{"formula": "Ti atom inserted into amorphous W39Si23N38", "case": "relaxation started from the biggest holes in the network, averaged over sites", "xc": "RPBE on r²SCAN geometries", "remark": "not checked against measurements; a learned potential made the glass; an estimate, as the glass settled further at some sites; the glass settled further at some sites", "solution energy relative to bulk Ti [eV]": -1.41}
{"formula": "hafnium diboride (HfB2)", "sg": "P6/mmm", "case": "Cr_Hf, Δμ_i ≤ 0 and vacancy E_f ≥ 0 as the only bounds on the rich limits, no limits from other compounds", "xc": "r2SCAN meta-GGA", "remark": "not checked against measurements; may not be converged with the cell's size", "dissolution energy of Cr from bulk Cr (Hf-rich) [eV]": 3.23, "dissolution energy of Cr from bulk Cr (B-rich) [eV]": 0.02}
{"formula": "molybdenum phosphide (MoP)", "sg": "P-6m2", "case": "B_i, lowest-energy site, B coordinated by 3 P and 6 Mo, referenced to α-rhombohedral B", "xc": "RPBE on rescaled r²SCAN geometries", "remark": "not checked against measurements", "E_sol (no ZPE) [eV]": 2.36}
{"formula": "Ru atom inserted into amorphous La2Hf2O7", "case": "charge state +4, E_F at midgap, averaged over the lowest-energy site of each cell", "xc": "PBEsol on r²SCAN geometries", "remark": "not checked against measurements; a learned potential made the glass", "solution energy relative to bulk Ru [eV]": 4.29, "E_sol (ref. free Ru atom) [eV]": -3.48}
{"formula": "palladium silicide (Pd2Si)", "sg": "P-62m", "case": "Nb_Si, energetically preferred site among the inequivalent ones", "xc": "r2SCAN meta-GGA", "remark": "not checked against measurements", "heat of solution of niobium (references: bulk Nb and bulk Si) [eV]": 1.99}
{"formula": "tungsten disilicide (WSi2)", "sg": "I4/mmm", "case": "phosphorus trapped by the tungsten vacancy, P adjacent to 7 Si and 1 W, including the cost of creating the W vacancy, relative to gas-phase P2 and pure tungsten", "xc": "RPBE on rescaled r²SCAN geometries", "remark": "not checked against measurements; vacancy energies converge slowly with the cell's size in this crystal", "E_sol (no ZPE) [eV]": 4.08, "solution energy with zero-point vibrational energy (ZPVE) evaluated at the r2SCAN level [eV]": 4.11}
{"formula": "niobium disilicide (NbSi2)", "sg": "P6222", "case": "Mn_Nb", "xc": "optB86b-vdW on r²SCAN geometries", "remark": "not checked against measurements", "heat of solution of manganese (references: bulk Mn and bulk Nb) [eV]": 1.50}
{"formula": "Pt atom inserted into amorphous TiSi", "case": "relaxation started from the biggest holes in the network, averaged over sites", "xc": "PBEsol on r²SCAN geometries", "remark": "not checked against measurements; a learned potential made the glass", "solution energy relative to bulk Pt [eV]": -1.23}
{"formula": "V2AlC", "sg": "P63/mmc", "case": "interstitial Sb", "xc": "r2SCAN meta-GGA", "remark": "not checked against measurements; it pushes an atom of Al off its site", "solution energy of Sb relative to bulk Sb [eV]": 4.49}
{"formula": "interstitial Ir impurity in hydrogenated silicon carbonitride dielectric (amorphous SiCN:H, [H] = 21 at.%)", "case": "charge state +1, E_F at midgap, averaged over the lowest-energy site of each cell", "xc": "r²SCAN+rVV10 on r²SCAN geometries", "remark": "not checked against measurements; the glass is a bond-switching model; the guest binds to a flaw of the glass in some cells", "solution energy relative to bulk Ir [eV]": -0.06, "E_sol (ref. free Ir atom) [eV]": -7.63}
{"formula": "an extra Sc atom in amorphous Si2N2O", "case": "charge +3, Fermi level at mid-gap, mean over cells' lowest sites", "xc": "PBEsol on r²SCAN geometries", "remark": "not checked against measurements; a learned potential made the glass; the guest binds to a flaw of the glass in some cells", "solution energy relative to bulk Sc [eV]": 0.43, "E_sol (ref. free Sc atom) [eV]": -4.10}
{"formula": "tantalum hemicarbide (Ta2C)", "sg": "P-3m1", "case": "Cl_i, ground-state site, Cl displaces host C from its site, 6-fold Ta coordination, ejected C off the lattice, Cl supplied by HCl, H2 released", "xc": "r2SCAN meta-GGA", "remark": "not checked against measurements; the lowest interstitial has a host atom off its site, which may take a high barrier to reach; in the undisturbed crystal it would dissolve less, bind to vacancies more strongly and perhaps move faster", "E_sol (no ZPE) [eV]": 5.65, "E_sol (with ZPE) [eV]": 5.68}
{"formula": "Mo atom inserted into amorphous ZrO2", "case": "charge state +2, E_F at midgap, averaged over the lowest-energy site of each cell", "xc": "r2SCAN meta-GGA", "remark": "not checked against measurements; a learned potential made the glass; charge or spin leaves the guest in some cells", "solution energy relative to bulk Mo [eV]": 0.61, "E_sol (ref. free Mo atom) [eV]": -5.00}
{"formula": "ScAl", "sg": "Pm-3m", "case": "Ti on Al's site", "xc": "optB86b-vdW on r²SCAN geometries", "remark": "not checked against measurements", "heat of solution of titanium (references: bulk Ti and bulk Al) [eV]": 0.58}
{"formula": "cobalt aluminide (CoAl)", "sg": "Pm-3m", "case": "He_i, preferred site, He with 2 neighboring Co, referenced to gas-phase He", "xc": "r2SCAN meta-GGA", "remark": "not checked against measurements; run without spin, though r2SCAN would give the crystal moments", "E_sol (no ZPE) [eV]": 5.89, "E_sol (with ZPE) [eV]": 5.99}
{"formula": "dinickel silicide (Ni2Si)", "sg": "Pnma", "case": "Ca_Si", "xc": "r2SCAN meta-GGA", "remark": "not checked against measurements", "heat of solution of calcium (references: bulk Ca and bulk Si) [eV]": 2.87}
{"formula": "tungsten semicarbide (W2C)", "sg": "P-31m", "case": "Rh_C, most stable of the symmetry-inequivalent sites, chemical-potential limits from the pure elements or the onset of spontaneous vacancies, other compounds neglected", "xc": "optB86b-vdW on r²SCAN geometries", "remark": "not checked against measurements", "dissolution energy of Rh from bulk Rh (W-rich) [eV]": 4.08, "dissolution energy of Rh from bulk Rh (C-rich) [eV]": 4.24}
{"formula": "tungsten (W)", "sg": "Pm-3n", "case": "Ag_i", "xc": "PBEsol on r²SCAN geometries", "remark": "not checked against measurements", "solution energy of Ag relative to bulk Ag [eV]": 9.29}
{"formula": "an extra Ni atom in amorphous La2Hf2O7", "case": "charge +2, Fermi level at mid-gap, mean over cells' lowest sites", "xc": "HSE06 on r²SCAN geometries", "remark": "not checked against measurements; a learned potential made the glass", "E_sol (ref. free Ni atom) [eV]": -3.16}
{"formula": "tantalum monocarbide (TaC)", "sg": "Fm-3m", "case": "Re_Ta", "xc": "RPBE on r²SCAN geometries", "remark": "not checked against measurements", "heat of solution of rhenium (references: bulk Re and bulk Ta) [eV]": 2.82}
{"formula": "an extra Co atom in amorphous SnO2", "case": "charge +2, Fermi level at mid-gap, mean over cells' lowest sites", "xc": "r2SCAN meta-GGA", "remark": "not checked against measurements; a learned potential made the glass", "solution energy relative to bulk Co [eV]": -2.84, "E_sol (ref. free Co atom) [eV]": -7.46}
{"formula": "amorphous-phase Sc2O3", "case": "one N2 molecule, most stable site in a single supercell, center 1.81 Å from the nearest unperturbed host atom, shortest guest–host distance d(N–Sc) = 2.25 Å", "xc": "r²SCAN on r²SCAN+rVV10 geometries", "remark": "not checked against measurements; a learned potential made the glass; bonds of the glass change; for the intact gas, which may also react with the glass", "incorporation energy relative to the isolated gas species (negative if bound) [eV]": 2.50}
{"formula": "Nb4N3", "sg": "I4/mmm", "case": "Bi_N, energetically preferred site among the inequivalent ones", "xc": "PBEsol on r²SCAN geometries", "remark": "not checked against measurements", "dissolution energy of Bi with bulk Bi and N2 as reference states [eV]": 11.17}
{"formula": "zirconium disilicide (ZrSi2)", "sg": "Cmcm", "case": "vanadium substitutional on Si, energetically preferred site among the inequivalent ones", "xc": "PBEsol on r²SCAN geometries", "remark": "not checked against measurements", "heat of solution of vanadium (references: bulk V and bulk Si) [eV]": 1.40}
{"formula": "tantalum disilicide (TaSi2)", "sg": "P6222", "case": "S_i, lowest-energy site, S referenced to gas-phase S2", "xc": "PBEsol on rescaled r²SCAN geometries", "remark": "not checked against measurements", "E_sol (no ZPE) [eV]": 4.11, "solution energy with zero-point vibrational energy (ZPVE) evaluated at the r2SCAN level [eV]": 4.14}
{"formula": "dititanium nitride (Ti2N)", "sg": "P42/mnm", "case": "Cd_i", "xc": "RPBE on r²SCAN geometries", "remark": "not checked against measurements", "solution energy of Cd relative to bulk Cd [eV]": 6.30}
{"formula": "Rh atom inserted into amorphous GeSe", "case": "charge state +3, E_F at midgap, averaged over the lowest-energy site of each cell", "xc": "r²SCAN+rVV10 on r²SCAN geometries", "remark": "not checked against measurements; a learned potential made the glass", "solution energy relative to bulk Rh [eV]": -0.11, "E_sol (ref. free Rh atom) [eV]": -5.90}
{"formula": "IrO2", "sg": "P42/mnm", "case": "interstitial Cl, most stable site, Cl takes a site of O and pushes that atom out, Cl next to 3 Ir and 2 O, host O displaced off the lattice sites, Cl taken from HCl with release of H2", "xc": "r2SCAN meta-GGA", "remark": "not checked against measurements", "E_sol (no ZPE) [eV]": 7.12, "E_sol (with ZPE) [eV]": 7.14}
{"formula": "amorphous-phase GeSe", "case": "one H2O molecule, most stable site in a single supercell, center 2.63 Å from the nearest unperturbed host atom, shortest guest–host distance d(H–Se) = 2.17 Å", "xc": "PBE0-D3(BJ) on r²SCAN+rVV10 geometries", "remark": "not checked against measurements; a learned potential made the glass", "incorporation energy relative to the isolated gas species (negative if bound) [eV]": -0.46}
{"formula": "Zn atom inserted into amorphous La2O3", "case": "charge state q = 0, lowest-energy site per supercell, averaged over supercells", "xc": "DD-PBE0 on r²SCAN geometries", "remark": "not checked against measurements; a learned potential made the glass; charge or spin leaves the guest in some cells; the glass settled further in some cells", "E_sol (ref. free Zn atom) [eV]": 0.16}
{"formula": "Ni atom inserted into amorphous Y2O3", "case": "charge state +3, E_F at midgap, averaged over the lowest-energy site of each cell", "xc": "PBEsol on r²SCAN geometries", "remark": "not checked against measurements; a learned potential made the glass; the glass settled further in some cells", "solution energy relative to bulk Ni [eV]": 3.21, "E_sol (ref. free Ni atom) [eV]": -2.25}
{"formula": "interstitial Co in Si-rich a-SiN:H (13 at.% H)", "case": "charge state +3, E_F at midgap, averaged over the lowest-energy site of each cell", "xc": "PBEsol on r²SCAN geometries", "remark": "not checked against measurements; the glass is a bond-switching model; charge or spin leaves the guest in some cells; an electronic state is unsure; this method may prefer other sites", "solution energy relative to bulk Co [eV]": 4.80, "E_sol (ref. free Co atom) [eV]": -1.02}